Computed values

Calculations on the Sn_In defect (site 2 of 2) in tetragonal intermetallic Ti4AuIn3 (space group No. 123) (1 in every 12 substituted) with r2SCAN+SOC yield a DOS within ~0.4 eV of EF of 0.845 states/eV per atom.
Calculations on trigonal Pd9Ca3B2Ge (space group No. 164) with HSE yield a DOS within ~0.4 eV of EF of 0.279 states/eV per atom.